When an In atom (bonded to 6 O at 2.13 to 2.35 Å) (the lower in coupling of 2 such) in amorphous In-Zn oxide (In:Zn = 2:1) (defect-free, quenched sample 3) is calculated with r2SCAN (remark: such values missed their lab check, which had only other elements; a learned potential made the glass), the ¹¹⁵In quadrupolar coupling constant C_Q is -180 MHz and the quadrupole asymmetry parameter η is 0.85.

When an In atom (bonded to 5 O; 3.60 Å from the defect) at interstitial H (charge -1; as H on metal; nearest metals Zn at 1.6 Å, In at 2.0 Å, In at 2.7 Å, Zn at 2.7 Å and Zn at 2.8 Å) in amorphous InZnO_x (In/Zn = 1/1) is calculated with r2SCAN (remark: such values missed their lab check, which had only other elements; a learned potential made the glass; usually not the lowest form at this charge; includes a lasting rearrangement of the glass), the ¹¹⁵In quadrupolar coupling constant C_Q is -213 MHz and the quadrupole asymmetry parameter η is 0.64.

We ran r2SCAN on an In atom (bonded to 5 O; 3.21 Å from the defect) at an O vacancy (charge 0; the missing O was bonded to 1 In and 2 Ga; nearest metals In at 1.5 Å, Ga at 1.9 Å, In at 3.2 Å, Ga at 3.2 Å and Ga at 3.4 Å) in amorphous In-Ga oxide (In:Ga = 2:1) (remark: such values missed their lab check, which had only other elements; a learned potential made the glass; includes a lasting rearrangement of the glass) and found that its ¹¹⁵In quadrupolar coupling constant C_Q is -204 MHz and its quadrupole asymmetry parameter η is 0.27.

When an In atom (bonded to 4 O; 3.68 Å from the defect) at an O vacancy holding two H (charge +2; as one H on metal and a hydroxyl; the missing O was bonded to 1 In and 3 Zn; nearest metals Zn at 1.7 Å, In at 1.9 Å, Zn at 2.2 Å, Zn at 2.7 Å and In at 3.3 Å) in amorphous InZnO_x (In/Zn = 1/2) is calculated with HSE06 on r²SCAN geometries (remark: such values missed their lab check, which had only other elements; a learned potential made the glass; the sign means little, as η is near 1), the ¹¹⁵In quadrupolar coupling constant C_Q is 193 MHz.

We ran r2SCAN on an In atom (bonded to 7 O; 3.88 Å from the defect) at interstitial H (charge -1; as H on metal; nearest metals Ga at 1.6 Å, Ga at 2.9 Å, In at 2.9 Å, In at 3.0 Å and Ga at 3.2 Å) in amorphous InGaO_x (In/Ga = 3/1) (remark: such values missed their lab check, which had only other elements; a learned potential made the glass; usually not the lowest form at this charge) and found that its ¹¹⁵In quadrupolar coupling constant C_Q is 196 MHz and its quadrupole asymmetry parameter η is 0.20.

When an In atom (bonded to 6 O at 2.07 to 2.48 Å) in amorphous In-Ga-Zn oxide (In:Ga:Zn = 4:1:1) (defect-free, quenched sample 7) is calculated with r2SCAN (remark: such values missed their lab check, which had only other elements; a learned potential made the glass), the ¹¹⁵In quadrupolar coupling constant C_Q is -247 MHz and the quadrupole asymmetry parameter η is 0.88.

We ran LAK on r²SCAN geometries on an In atom (bonded to 5 O and 2 H; to 6 O without the defect; 1.94 Å from the defect) at an O vacancy holding two H (charge 0; as two H on metals; the missing O was bonded to 3 In and 1 Zn; nearest metals In at 2.1 Å, In at 2.1 Å, Zn at 2.3 Å, In at 2.5 Å and Zn at 2.9 Å) in amorphous indium gallium zinc oxide with an atomic ratio of In:Ga:Zn = 3:1:1 (remark: such values missed their lab check, which had only other elements; a learned potential made the glass) and found that its ¹¹⁵In quadrupolar coupling constant C_Q is -106 MHz.